First-principles data

## orthorhombic Sn3MgPbSe2Te3 [Amm2, #38]
r2SCAN results
lattice parameter along the a axis: 6.209 Å
b-axis length: 6.211 Å
lattice constant c: 31.10 Å
mass density: 6.248 g/cm3
average nearest-neighbor distance: 2.939 Å
distance from tin to the closest atom in its first coordination shell: 2.818 Å